Computed values

[G0W0 from r2SCAN] CaHfO₄Rb₂ (P2/c): theoretical band gap by G0W0 = 6.17 eV
[G0W0 from r2SCAN] Cs₆F₂₃Te₄Tl₂Y (C2/m): theoretical band gap by G0W0 = 5.39 eV
[G0W0 from r2SCAN] kyanite (Al₂O₅Si) (P1̄): theoretical band gap by G0W0 = 9.40 eV [experiment: band gap = 9.4 eV (kyanite, 300 K, normal-incidence specular reflectance)]
[G0W0 from r2SCAN] Al₂F₉In₃ (P6₃/m): theoretical band gap by G0W0 = 7.04 eV